Simulation summary

| compound | space group | system | functional | remark | result |
|---|---|---|---|---|---|
| transition state of the gas-phase protolysis Ir(acac)(CO)2 + PH3 → Ir(PH2)(CO)2 + Hacac | - | singlet path; Hacac: acetylacetone (enol), acac: acetylacetonate | ωB97X-D3(BJ) | - | d(H–O) of the forming bond 1.26 Å; MBO(H···O) for the bond being formed 0.41 |
| initially clean w-ZnO(10-10) after exchanging 3.0 O per nm² for 2 Br each | - | surface unit cell of 1.34 nm² | HSE06//r2SCAN+rVV10 | a rebuilt layer, which a real surface needn't reach | vacuum-referenced VBM of the slab's upper half -7.22 eV; lowest empty level of the top half of the slab, measured from vacuum -4.56 eV |
| sinoite (Si2N2O) | - | Al_{Si}–O_{N} complex, charge +1, spin 1/2, about C1 symmetry, nucleus: N with 2 Si at 1.70 to 1.71 Å and 1 Al at 1.78 Å, 2.87 Å from the atom with the most spin | HSE06 | - | l = 1 component of the spin population in the atom's PAW sphere 0.041 electrons |
| LiF(100) slab | - | ligand transfer F* + SiCl4 → Cl* + SiFCl3, which hands Cl to a top Li atom (originally bonded to 5 F), surface unit cell of 1.18 nm² | ωB97M-V//r2SCAN+rVV10 | r2SCAN+rVV10 missed its lab check on barriers; a higher saddle may lie on the way; a lower path may exist; the saddle covers only a later part of the step; the saddle covers only part of the step | reverse activation barrier relative to the adsorbed products 1.23 eV |
| bare bixbyite In2O3(111) | - | intact adsorbed SiMe3(NMe2), coverage 0.56 per nm² | r2SCAN on r2SCAN+rVV10 geometries | - | ΔE_vac (adsorbate-covered minus adsorbate-free surface) -0.60 eV |
| gaseous IF6 | - | name: iodine hexafluoride | binary-encounter-Bethe (BEB) theory on G0W0 levels//ωB97X-D3(BJ) | not checked against measurements | total ionization cross section at an incident electron energy of 100 eV 10.6 Å²; total ionization cross section at an incident electron energy of 200 eV 9.84 Å²; total ionization cross section at an incident electron energy of 500 eV 6.56 Å²; total ionization cross section at an incident electron energy of 1000 eV 4.19 Å² |
| Si0.5Ge0.5(100) with each dimer bearing OH at its Si end and H at its Ge end, on alternating sides from dimer to dimer along the row | - | band of the bend of GeH bonded to three Si (2 modes per cell) at the reacting site after the step O-H* + MoO2Cl2 → O-MoO2Cl* + HCl, 1.2 nm² supercell | r2SCAN+rVV10 | one random arrangement of the alloy; the product may have lower forms | ω_harm (lowest mode of the band) 562 1/cm; harmonic wave number of the uppermost mode in the band 566 1/cm |
| a single Cu adatom at a B step (with a triangular microfacet) of Ag(111) | - | - | transition-state theory on r2SCAN+rVV10 | this method missed its lab check on barriers; only a scale, as the barrier is under 3 kT | terrace diffusion hop rate per path at 25 °C 1.1e+11 s⁻¹; terrace diffusion hop rate per path at 100 °C 1.9e+11 s⁻¹; terrace diffusion hop rate per path at 250 °C 3.8e+11 s⁻¹; terrace diffusion hop rate per path at 400 °C 5.5e+11 s⁻¹ |
| amorphous In-Ga-Zn-O (In:Ga:Zn = 1:1:4) | - | Zn atom (with a share of the trapped electrons; neighbours O at 2.03, 2.14, 2.21 and 2.49 Å; nearest metal Zn at 2.58 Å; 1.62 Å from the defect) at an O vacancy (charge 0; the missing O was bonded to 3 Zn; nearest metals Zn at 1.6 Å, Zn at 1.7 Å, Zn at 2.1 Å, Zn at 3.0 Å and Zn at 3.0 Å) | HSE06 on r2SCAN geometries | such values missed their lab check; a learned potential made the glass | ⁶⁷Zn NQCC (C_Q) 17.1 MHz; electric field gradient asymmetry parameter 0.66 |
| Mo3Si | Pm-3n | Au on Si's site | r²SCAN | - | partial charge on gold from Bader analysis -1.26 e; Au site moment, m(Au) 0 μB; relaxation volume 5.5 Å^3; nearest Au–Mo separation 2.78 Å |
| reaction Al(CH3CH(CH2)CH3)2(dmap)* → Al(CH3CH(CH2)CH3)2* + dmap* on Al/Cu-terminated θ-CuAl2(101) | - | dmap: 1-dimethylamino-2-propoxide | RPBE//rev-vdW-DF2 | this method puts whole depositions too far uphill | surface reaction energy ΔE, each adsorbate in its own cell 0.12 eV |
| Ru(0001), with a quarter layer of O in hcp hollows (2×2) | - | C atom (bonded to 2 H, C and Si) of intact adsorbed (3-aminopropyl)triethoxysilane, coverage 0.57 per nm² | r2SCAN+rVV10 | - | smallest bond length d(C–H) 1.09 Å; C-H bond length (max) 1.10 Å; r(C-C) 1.54 Å; length of the C–Si bond 1.87 Å; height above the topmost non-hydrogen atom of the adsorbate-free surface 2.7 Å |